A surface O atom (bonded to H and Zr, and to Cl of the adsorbate; 0.9 Å above the adsorbate-free surface's top heavy atom) beside intact adsorbed Cl2 on hydroxylated monoclinic ZrO2(-111), with 4.5 bridging OH per nm² (coverage 0.75 per nm²) was studied in HSE06 ΔSCF on r2SCAN+rVV10 geometries (remark: its lab check passed, but had no case like this; at best metastable, as a reacted form is lower; a bond of the surface opens; less sure, as electrons probably drifted into a level that the hole pulls down), where its O 1s BE (vs. E_vac of the adsorbate-free surface, one-point calibration to experiment) equals 536.52 eV and its O 1s binding energy shift relative to the substrate peak equals 1.89 eV.

the product complex of the gas-phase silylation Co(acac)2 + Si2H6 → Co(SiH3)(acac) + SiH3OC(CH3)(CHC(CH3)(O)) (quartet; acac: acetylacetonate) was studied in PBE0-D3(BJ)//ωB97X-D3(BJ) (remark: not checked against measurements), where its 298 K enthalpy referenced to the isolated reactants equals 54.4 kJ mol⁻¹.

Within DD-PBE0 on r2SCAN geometries, an interstitial Ta in organosilicate glass (SiCOH) with CH2 making up a quarter of the inter-silicon bridges (charge state q = +1, electron chemical potential at midgap, average over the cells' most stable sites) (remark: not checked against measurements; the glass is a bond-switching model) is found to have a solution energy (atomic Ta reference) of -3.54 eV.

Within PBE0-D3(BJ)//ωB97X-D3(BJ), the gas-phase ion-pair formation e⁻ + As(iPr)3 → As(iPr)2⁻ + iPr⁺ + e⁻ (remark: not checked against measurements) is found to have a reaction threshold energy from thermochemistry at 0 K of 8.84 eV.

Within r²SCAN, In impurity at the bcc-Mo Σ19(116)[1-10] STGB (0.61 nm² per solute atom) (remark: this method missed its lab check) is found to have a segregation energy at the most stable site, relative to a substitutional site in bulk Mo (negative = favorable segregation) of -1.33 eV.

Within r²SCAN, Ge (Fd-3m) with Cd on 0.781% of the Ge sites (3.4×10²⁰ cm⁻³) (periodic array of neutral dopants, at the undoped r2SCAN lattice, no spin-orbit coupling, conduction band edge taken at L) (remark: not checked against measurements) is found to have a doping-induced energy shift of the bottom level of the split CB edge manifold of 0.023 eV, a spectral weight carried by the lowest level arising from the conduction-band-edge splitting of 74 %, an E(2nd-lowest split CBM level, doped) − E_CBM(undoped) of 0.104 eV and a spectral weight of the second-lowest level of the split conduction band edge of 18 %.

Interstitial He diffusion in Ta2N (ditantalum nitride) in No. 162 (fast-diffusion direction, parallel to the (001) plane) was studied in r2SCAN+rVV10 + harmonic transition-state theory on rescaled r2SCAN geometries and vibrations (remark: not checked against measurements; most of the impurity would be trapped at vacancies, so a measured diffusivity would be lower; reaching this path from the most stable site may cost more), where its common logarithm of the diffusion constant in m² s⁻¹ at 100 °C equals -10.3, its common logarithm of the diffusion constant in m² s⁻¹ at 400 °C equals -8.6, its common logarithm of the diffusion constant in m² s⁻¹ at 800 °C equals -7.9, its Arrhenius activation energy E_a of diffusion at 400 °C equals 0.25 eV and its base-10 logarithm of the Arrhenius prefactor for diffusion in m²/s at 400 °C equals -6.7.

Within B3LYP-D4/C-PCM, the first transition state in the aqueous cleavage of the Ga-N bond of GaF2(H2O)-NHGa(OH)2(H2O) (a cluster model of GaN) by HF2⁻ (3 further explicit waters, etchant at 1 mol/L, a path on which the metal first binds the new group; at this point: Ga-F forms) is found to have a r(Ga–N_leaving) of 1.931 Å, an abs(ν_imag) of 118 cm⁻¹, a length of the forming Ga–F bond of 2.637 Å and an attack angle relative to the bond to the leaving group of 80 deg.

The reaction Si-O + NH3 → Si-NH2 + H-O of one molecule with one Si-O bond in amorphous SiO2 (densified) (single reaction site picked for a low TS: breaking bond 1.64 Å, first shell of attacked Si 4 O, first shell of leaving O 2 Si, angle at leaving atom 122°) was studied in r2SCAN on r2SCAN+rVV10 geometries (remark: barely checked against measurements; the glass is a bond-switching model; probably about 0.2 eV too low, to judge by coupled cluster on molecules), where its E(TS) − E(free molecule) − E(empty glass) equals 0.79 eV and its barrier height from the molecule's lowest-energy configuration adjacent to the bond equals 0.92 eV.

Br at a vacancy trap on the Si sublattice of NiSi (nickel monosilicide) in No. 62 (6 Ni and 2 Si around the Br atom, energy to form the vacancy counted, Br2 gas as the Br source, removed Si placed in a pure Si reservoir) was studied in RPBE on rescaled r2SCAN geometries (remark: not checked against measurements), where its E_sol (no ZPE) equals 3.31 eV and its ZPE-corrected solution energy (ZPE from r2SCAN) equals 3.33 eV.

Within ωB97M-V/SMD//B3LYP-D4 with no outer waters and a literature proton hydration energy, the aqueous-phase deprotonation step [WO(C6H4O2)(C6H5O2)(OH)] → [WO(C6H4O2)2(OH)]⁻ + H⁺ (ligand, in any protonation state: catecholate) (remark: this method missed its lab check; the method's mean absolute error on like measurements is 4.1 log units) is found to have a −log₁₀ K_a (T = 25 °C) of -2.3 and a standard reaction Gibbs energy at 25 °C of -12.9 kJ mol⁻¹.

An H atom (neighbours Ga at 1.56 Å (which has 4 O); nearest O at 2.62 and 2.63 Å; H at 2.29 Å) at an O vacancy holding two H (charge 0; as two H on metals; the missing O was bonded to 3 Ga; nearest metals Ga at 1.9 Å, Ga at 2.3 Å, Ga at 2.4 Å, Ga at 2.9 Å and Ga at 3.0 Å) in amorphous In-Ga oxide (In:Ga = 1:2) was studied in HSE06 on r2SCAN geometries (remark: such values missed their lab check, which had only other elements; a learned potential made the glass), where its ²H quadrupole coupling constant C_Q equals 0.078 MHz and its quadrupolar asymmetry parameter η_Q equals 0.09.

Within optB88-vdW//rev-vdW-DF2, the reaction Rh(acac)(cod)* → Rh(cod)* + acac* on Rh(211) precovered with 7.9 NH per nm² (1.78 nm² cell, acac: acetylacetonate, cod: 1,5-cyclooctadiene) (remark: the same calculation in rev-vdW-DF2 missed its lab check on clean surfaces' barriers; any barrier to entering the layer is left out) is found to have an E_TS relative to the gas-phase reactant of -0.66 eV.

Ag-for-Ti substitution in amorphous TiN (mean value over the sites sampled) was studied in RPBE on r2SCAN geometries (remark: not checked against measurements; a learned potential made the glass; only 2 sites gave a value; sites were chosen for an easy hop of the host's atom), where its E_bind to an adjacent Ti vacancy (> 0 for attraction) equals -0.35 eV.

Within HSE06 on r2SCAN geometries, an O atom (bonded to 3 In and 1 Zn; 3.55 Å from the defect) at an O vacancy (charge 0; the missing O was bonded to 3 In and 1 Zn; nearest metals In at 1.7 Å, Zn at 1.8 Å, In at 2.1 Å, In at 2.6 Å and Zn at 3.5 Å) in amorphous In-Ga-Zn oxide (In:Ga:Zn = 2:1:2) (remark: such values missed their lab check; a learned potential made the glass) is found to have a ¹⁷O quadrupole coupling C_Q (eQV_zz/h) of -2.06 MHz.

The removal of one surface atom as GeF2(g) on H-capped Ge(100)-(2×1) dimer surface, one H per dimer atom, after F substitution of 3.1 H per square nanometre (surface area of 1.28 nm² per cell) was studied in RPBE//r2SCAN+rVV10 (remark: not checked against measurements; an upper bound), where its ΔE_rem (minimum over sites found, any ligands supplied by the surface) equals 2.58 eV.

Mg-on-Ga substitution near the SiO2/polar GaN interfaces (in the GaN, 3.5 Å away from interface 1 with SiO2, gallium face (0001)) was studied in TASK (remark: one site in one model; one charge is only metastable; the same calculation in HSE06 missed its lab check), where its (0/-1) charge transition level above the VBM of GaN equals -0.65 eV.

Cd substituting for Al at the 180° domain wall on (11-20) in wurtzite AlN (armchair inversion domain boundary, supercell charge -1, wall cross-section 107 Å² per defect, wall advancing without bending) was studied in HSE06 on r2SCAN+rVV10 geometries (remark: not checked against measurements), where its activation energy for motion of an equal area of pristine domain wall equals 2.017 eV.

A neutral Sb atom on N's site in pristine AlN(11-20) (in-plane supercell area of 1.07 nm²) was studied in r2SCAN+rVV10 (remark: includes a rearrangement of the surface; its k-points omit Γ, so the gap may be too wide), where its highest occupied state of the slab with Sb in the topmost atomic layer, with respect to vacuum equals -5.72 eV, its LUS of the slab with Sb in the top atomic layer vs. E_vac equals -2.56 eV, its highest occupied state of the slab with Sb in the second atomic layer, with respect to vacuum equals -4.75 eV and its lowest unoccupied level of the slab with Sb in the second atomic layer, relative to vacuum equals -2.55 eV.

Within LAK on r2SCAN geometries, an O atom (bonded to 1 In and 3 Zn; 3.07 Å from the defect) at an O vacancy (charge 0; the missing O was bonded to 2 In and 1 Zn; nearest metals Zn at 1.2 Å, In at 1.9 Å, In at 2.1 Å, Zn at 3.2 Å and Zn at 3.4 Å) in amorphous indium zinc oxide with an atomic In:Zn ratio of 1:3 (remark: such values missed their lab check; a learned potential made the glass) is found to have a ¹⁷O quadrupole coupling C_Q (eQV_zz/h) of 2.53 MHz.

a freestanding (011)-oriented monoclinic Hf0.5Zr0.5O2 (P21/c) thin film with a thickness of 8 cation layers (Hf and Zr ordered on alternate planes, 3 peroxide-forming O added to each side of the 38 Å² slab cell) was studied in r2SCAN+rVV10 (remark: not checked against measurements), where its effective coordination number (ECN) in cation layer 7, counting from the face with higher E_vac equals 7.1 and its effective coordination number (ECN) in cation layer 8, counting from the face with higher E_vac equals 7.4.

Within PBE0-D3(BJ)/SMD//B3LYP-D4 with no outer waters, the aqueous conversion of [Ba(H2SiO4)(H2O)8] (distorted capped square antiprismatic, singlet, ligand bound by 1 O, protonated at O ×2) to [Ba(H3SiO4)(OH)(H2O)6] (dodecahedral, singlet, ligand bound by 1 O, protonated at O ×3) (balanced by liquid water; ligand, in any protonation state: silicate) (remark: not checked against measurements) is found to have a standard free energy change ΔG° at 25 °C of -3.7 kJ mol⁻¹.

Within PBEsol ΔSCF on r2SCAN+rVV10 geometries, a Cl atom (bonded to Nb, and to Ru of the surface; one of 4 alike) of intact adsorbed NbCl5 on clean (110) surface of RuAl (at a coverage of 1.00/nm²) (remark: not checked against measurements; at best metastable, as a reacted form is lower) is found to have a ΔE_B(Cl 2p3/2) + Φ(adsorbate-free surface), relative to the average over 5 Cl bonded to Nb in gaseous NbCl5 of -2.38 eV.

A Zn atom (bonded to 3 O at 2.01 to 2.15 Å and 1 In at 2.65 Å; 1.7 Å from the defect's centre; 0.1 Å into the amorphous In3GaZn2O8 from the interface) at an O vacancy (charge 0; 0.4 Å into the amorphous HfO2 from the interface) in a stack of amorphous HfO2 on amorphous In3GaZn2O8 was studied in r2SCAN ΔSCF on HSE06 geometries (remark: atoms' shifts narrowly missed their lab check; one small model of the interface), where its Zn 2p CLS vs. the same atom with the defect absent equals -0.31 eV.

A Zn atom (bonded to 4 O; 3.45 Å from the defect) at an O vacancy holding one H (charge +1; as H on metal; the missing O was bonded to 4 Zn; nearest metals Zn at 1.6 Å, Zn at 2.0 Å, Zn at 2.1 Å, Zn at 2.9 Å and Zn at 3.5 Å) in amorphous gallium zinc oxide with an atomic Ga:Zn ratio of 1:5 was studied in HSE06 on r2SCAN geometries (remark: such values missed their lab check; a learned potential made the glass), where its QCC C_Q for Zn-67 equals 13.4 MHz.

an O-vacancy center near the interface of a nitrided SiO2 gate dielectric on polar-oriented 4H-SiC (0.6 Å into the amorphous SiO2 from interface 2, the C face, (000-1), of 4H-SiC against nitrided SiO2, total charge +1, reaction: among the atoms of Si-H-C, a step that breaks C-H and forms C-Si and O-H) was studied in HSE06 (remark: one path at one site in one model; a more direct path may be much lower; the products have a lower arrangement; not checked against measurements), where its reverse reaction barrier equals 1.92 eV.

the pre-reaction complex of the gas-phase protolysis BBr2OH + H2O → BBr(OH)2 + HBr (spin singlet) was studied in ωB97X-D3(BJ), where its r(H–Br) for the bond made in the reaction equals 2.80 Å and its bond order (Mayer) of the H–Br bond formed on going from reactants to products equals 0.03.

Within optB88-vdW//rev-vdW-DF2, SiCl3* → SiCl2* + Cl* on Ru/Si-terminated CsCl-type RuSi(110) with 14.4 Si/nm² preadsorbed (in-plane cell area 0.97 nm²) (remark: not checked against measurements; the surface itself rearranges) is found to have a reaction energy relative to isolated adsorbed species, without coadsorbate interactions of -0.06 eV.

Within GGA-PBEsol, a periodic stack of TiO2 and SnO2 (101) layers sharing one rutile lattice (1 and 3 cation planes in turn, stress-free, space group Pc, the ideal rutile cell's axes, single domain at 0 K and fixed strain) (remark: the same calculation in r2SCAN+rVV10 missed its lab check; undoped rutile TiO2 comes out much too soft) is found to have a mean static relative permittivity of 22.2, a static k value (out of plane) of 15.4, a static dielectric constant ε_0 in the a direction of 21.2, a static κ along the b axis of 29.2 and a static dielectric tensor component ε_cc of 16.2.

A C atom (in C11H18OTi; bonded to 3 H and C; one of 5 alike) of the adsorbed product of the step O-H* + O-Ti(C5Me5)(OMe)2* → (O)2Ti(C5Me5)(OMe)* + MeOH (earlier: Ti(C5Me5)(OMe)3 binds at O-H and loses OMe as MeOH) on TiO2(001) (anatase, hydroxylated, terminal OH at 4.7 nm⁻²) (at a coverage of 0.78/nm²) was studied in HSE06 ΔSCF on r2SCAN+rVV10 geometries (remark: its lab check passed, but had no case like this; the real surface's full reconstruction is left out; the product may have lower forms), where its C 1s BE (vs. E_vac of the adsorbate-free surface, one-point calibration to experiment) equals 290.39 eV.

An O atom (bonded to 2 In, 1 Ga and 1 Zn at 1.93 to 2.21 Å) in amorphous multicomponent oxide with In, Ga and Zn cations in a mole ratio of 2:3:1 (defect-free, melt-quenched sample 3) was studied in HSE06 on r2SCAN geometries (remark: such values missed their lab check; a learned potential made the glass), where its ¹⁷O quadrupole coupling C_Q (eQV_zz/h) equals 2.48 MHz.

An O atom (bonded to 1 In and 2 Ga; 2.41 Å from the defect) at an O vacancy holding one H (charge -1; as H on metal; the missing O was bonded to 2 Ga and 1 Zn; nearest metals Ga at 1.5 Å, Ga at 1.5 Å, Zn at 2.0 Å, Zn at 3.8 Å and In at 3.8 Å) in InGaZnO4 in the amorphous phase was studied in r²SCAN (remark: not checked against measurements; a learned potential made the glass; metals trap two of the electrons, and in HSE06 such forms are almost never as stable as charge +1; without the cell's charged background, about 0.2 eV higher per unit of positive charge; with the core hole its sign may differ), where its initial-state chemical shift of the O 1s binding energy from its mean in the defect-free film equals 0.04 eV and its initial-state chemical shift of the O 1s XPS binding energy from the same atom's defect-free value equals -0.26 eV.